First-principles data

Task: estimate the HSE06 on r²SCAN+rVV10 geometries result for Ga/V co-doped tetragonal HfO₂ (P42/nmc) with 9.38% Ga and 9.38% V on the cation sites (relaxed lattice parameters and positions (zero stress), one Hf₂₆Ga₃V₃O₆₄ SQS, no configurational averaging) (remark: not checked against measurements; the tetragonal cell is distorted, and is tetragonal only on average).
Answer: theoretical band gap (counting any defect levels) 3.66 eV

Q: What does DFT-PBEsol give for the open step along [1-100] on the (0001) surface of Ti (space group P63/mmc) (unreconstructed, one layer high, from the vicinal (11-27) surface with terraces 5.1 Å wide, with two sorts of step in turn, for the Ti atom with 9 neighbours within 3.41 Å)?
A: The outward displacement from the bulk site (normal to the vicinal surface) is 0.08 Å, the mean change in its bond lengths from the bulk is -0.3 % and the centre of its occupied d states (relative to the Fermi level) is -1.02 eV.

Task: estimate the DFT-HSE06 result for interstitial Ru in alpha-Al2O3 (space group R-3c) (charge +3, spin 1/2, about C1 symmetry, nucleus: O with 3 Al at 1.86 to 2.11 Å and 1 Ru at 1.93 Å, 1.93 Å from the atom with the most spin).
Answer: principal ¹⁷O hyperfine value (smallest in size) 4.94 MHz, principal ¹⁷O hyperfine value (middle in size) 6.67 MHz, principal ¹⁷O hyperfine value (largest in size) -26.4 MHz and core-polarization part of the isotropic ¹⁷O hyperfine coupling 7.16 MHz

Q: What does HISS give for Cl on O's site in amorphous In-Zn oxide (In:Zn = 5:1) (at an O site originally bonded to In at 2.10 Å, In at 2.11 Å, In at 2.15 Å, Fermi level at the conduction band minimum, against ½Cl2 and ½O2) (remark: a learned potential made the glass; not checked against measurements; one site in one model; may include the glass's own relaxation; includes a lasting rearrangement of the glass)?
A: The formation energy (charge +1) is 1.20 eV.